When Cs2AuCl [Cmcm] is calculated with PET-MAD-S 1.6 (machine-learned potential), the mean atomic volume is 41.6 Å3/atom.
When GeC [P-6m2] (-2% biaxial strain in the (0001) plane) is calculated with DFT (PBEsol), the calculated lowest direct bandgap is 1.814 eV.
When Ni5Al3 [Cmmm] ((010) biaxial strain, ε = +1%) is calculated with r²SCAN+rVV10, the mean atomic volume is 11.4 Å3/atom.
We ran HSE06 hybrid DFT on SrMgZnSi2 [I-4m2] and found that its min. optical phonon freq. at Γ (imag. as negative) is 88.42 cm⁻¹.